Calculated properties

4H-silicon carbide (No. 186), As_Si–O_i center, 4H polytype, charge +1, on the Si site with 4 C at 1.88 to 1.89 Å and the C site with 4 Si at 1.88 to 1.90 Å; r²SCAN (remark: such values missed their lab check); C 1s EB(defective) − EB(pristine) in the initial-state picture for an atom 2.8 Å from the defect centre 0.46 eV; C 1s EB(defective) − EB(pristine) in the initial-state picture for an atom 2.9 Å from the defect centre 1.14 eV; C 1s EB(defective) − EB(pristine) in the initial-state picture for an atom 3.0 Å from the defect centre 0.44 eV; Si 2p EB(defective) − EB(pristine) in the initial-state picture for an atom 3.0 Å from the defect centre 0.51 eV; Si 2p EB(defective) − EB(pristine) in the initial-state picture for an atom 3.2 Å from the defect centre 0.53 eV; C 1s EB(defective) − EB(pristine) in the initial-state picture for an atom 3.5 Å from the defect centre -0.04 eV
one phosphorus atom incorporated substitutionally on the titanium sublattice 1.0 Å beneath the C49-TiSi2(021) surface terminated by silicon, axes a < c < b, P relaxes off the site; r2SCAN+rVV10 on rescaled rev-vdW-DF2 geometries (remark: the same calculation in rev-vdW-DF2 missed its lab check on pure metals; the real surface would probably be partly covered by its own adatoms; metastable, as the impurity lies lower away from the site); E_form(P_Ti) with respect to PH3(g) − 3/2 H2(g) and solid Ti 2.71 eV
amorphous In-Zn-O with In:Zn = 2:1, In atom (with a share of the trapped electrons; neighbours O at 2.12, 2.24, 2.31 and 2.32 Å; nearest metal In at 3.04 Å; 1.41 Å from the defect) at an O vacancy (charge 0; the missing O was bonded to 3 In; nearest metals In at 1.4 Å, In at 2.1 Å, In at 2.4 Å, In at 3.3 Å and In at 3.3 Å); HSE06 ΔSCF on r2SCAN geometries (remark: not checked against measurements; a learned potential made the glass); EB(In 3d) − ⟨EB(In 3d, defect-free film)⟩ -0.07 eV
methyl-terminated amorphous SiO2 with residual OH (2.8 Si-CH3 and 1.4 OH per nm²), a model of SiOCH, tetrakis(dimethylamido)hafnium adsorbed on a full inhibitor layer of (dimethylamino)trimethylsilane (bound by SiMe3(NMe2) + H* → SiC3H9* + C2H7N; 0.7 per nm²), 1.45 nm² cell; r2SCAN+rVV10 (remark: not checked against measurements; one patch of a glass that a learned potential made; the slab may have a lower form); E_ads of the molecule (negative = bound) -0.86 eV
P + Sc system (two neutral atoms in free space), lowest electronic state found, head-on collision, by centre-of-mass energy; scalar-relativistic PBE0 (remark: not checked against measurements); distance of closest approach r0 at E = 1 eV 1.700 Å; distance of closest approach r0 at E = 3 eV 1.620 Å; distance of closest approach r0 at E = 10 eV 1.432 Å; distance of closest approach r0 at E = 30 eV 1.198 Å; distance of closest approach r0 at E = 100 eV 0.938 Å; distance of closest approach r0 at E = 300 eV 0.687 Å
reaction [MoO3(C2H3O2)(OH)]²⁻ + C2H4O2 ⇌ [MoO3(C2H3O2)2(H2O)]²⁻ in aqueous solution, ligand, in any protonation state: acetate; ωB97M-V/SMD//B3LYP-D4 with 12 explicit outer waters (remark: not checked against measurements, and ωB97M-V/SMD's mean absolute error on binding constants is 1.8 log units; a species often fell apart among outer waters); common logarithm of the reaction equilibrium constant at 25 °C 2.7; ΔrG⦵(25 °C) -15.4 kJ/mol
gaseous TiF(OH)2, name: fluorodihydroxotitanium; binary-encounter-Bethe (BEB) theory on Hartree-Fock orbitals with an ωB97M-V threshold (remark: not checked against measurements; Hartree-Fock's electronic state may differ from DFT's); rate coefficient for ionization by electron impact (Maxwell–Boltzmann distribution, k_BT_e = 2 eV) 1.1e-16 m³/s; rate coefficient for ionization by electron impact (Maxwell–Boltzmann distribution, k_BT_e = 3 eV) 8.9e-16 m³/s; rate coefficient for ionization by electron impact (Maxwell–Boltzmann distribution, k_BT_e = 5 eV) 6.6e-15 m³/s; rate coefficient for ionization by electron impact (Maxwell–Boltzmann distribution, k_BT_e = 10 eV) 4e-14 m³/s
gas-phase ion-pair formation e⁻ + Hf(NHMe)(OMe)3 → Hf(NHMe)(OMe)2⁺ + OCH3⁻ + e⁻; ωB97M-V//ωB97X-D3(BJ) (remark: not checked against measurements); thermochemical threshold Eth(0 K) 9.38 eV
single Pb atom on a pristine 2D InSe sheet, one monolayer thick and freestanding, where it lands; r2SCAN+rVV10; q_Bader(Pb) 0.88 e; m_Hirshfeld(Pb) 0.00 μ_B; N↑ − N↓ 0 μ_B; minimum Pb–Se distance 2.75 Å
diamond cubic silicon (No. 227), V_Si defect, in its lowest form at each charge; DD-r2SCAN; triply degenerate eigenvalue of the elastic dipole tensor (q = +2, EF = Ev, > 0 for dilatation of the crystal) -2.3 eV
Ir deposition on an Ir(111) substrate by thermal ALD with sequential exposures to IrCl3 and then Si2H6, doses: 10 Pa for 2 s then 100 Pa for 10 s, with 5 s purges; a mean-field microkinetic model on rev-vdW-DF2 (worse than guessing on published processes) (remark: this model missed its lab check; some by-products' volatility is assumed; rests on which adsorbates are assumed to crowd each other; the film may be impure; by-products leave only because the model's crowding weakens their binding; near this end, growth may be false, as a reactant would probably just condense); T_low of the atomic layer deposition window, scanned from 50 to 400 °C 175 °C; highest temperature of the ALD window, scanned from 50 to 400 °C 250 °C
Zr5AgSb3 (No. 193), r2SCAN structure; r2SCAN + Boltzmann transport with a constant mean free path (remark: this method missed its lab check; so anisotropic that a polycrystal's value can lie far from the mean); ordinary low-field Hall coefficient RH for B ∥ a at 295 K (negative for electrons) -1.93 ×10⁻¹⁰ m³/C; normal Hall coefficient at 295 K in a weak magnetic field parallel to c (negative for n-type conduction) -28.2 ×10⁻¹⁰ m³/C; orientation-averaged normal Hall coefficient at 295 K (low field, negative for n-type conduction) -10.7 ×10⁻¹⁰ m³/C
O in place of one N atom in the top plane of the TiN(100) surface; rev-vdW-DF2; O height above the topmost atoms of the clean surface -0.01 Å; displacement Δr of O from its nominal lattice site 0.01 Å; distance between O and the closest Ti atom 2.21 Å; q_Bader(O) -1.37 e; maximum host-atom displacement 0.10 Å
tungsten carbide (No. 187), free-standing 0.43 nm diameter [2-1-10] nanowire, 4 atoms per repeat, as W2C2; RPBE on rescaled r2SCAN geometries (remark: not checked against measurements; partly reconstructed from the ideal cut); per-atom excess energy E_exc vs. bulk (0 K) 2.238 eV per atom; excess energy per unit nominal surface area at 0 K 3.62 J/m²
amorphous mixed oxide of indium, gallium and zinc in the atomic proportions 2:1:1, O atom (bonded to 2 In and 1 Zn; to 2 In, 1 Ga and 1 Zn without the defect; 3.56 Å from the defect) at interstitial H (charge -1; as a hydroxyl; nearest metals Zn at 2.1 Å, Zn at 2.3 Å, Ga at 2.3 Å, In at 2.7 Å and In at 3.0 Å); HSE06 on r2SCAN geometries (remark: such values missed their lab check; a learned potential made the glass; it may ionize in a larger cell; metals trap two of the electrons, and in HSE06 such forms are almost never as stable as charge +1); oxygen-17 quadrupolar coupling C_Q 4.22 MHz
isolated Zr atom on free-standing monolayer 1H-MoS2 containing a tilt grain boundary of misorientation angle 21.8° made of 5- and 7-membered rings with S-S homoelemental bonds; r2SCAN+rVV10 (remark: this method missed its lab check); E_bind at the most favourable binding site, free-atom reference, positive when bound 7.99 eV; ETS − E_free atom for penetration through the sheet -6.26 eV; energy of the Zr atom at its global minimum site, bulk Zr as reference -2.03 eV; saddle-point energy for Zr permeation through the sheet, relative to bulk Zr -0.30 eV; lowest-energy-site energy with respect to an adatom on the pristine monolayer -5.03 eV; ΔETS for passing through the sheet (ref. adatom on pristine sheet) -3.30 eV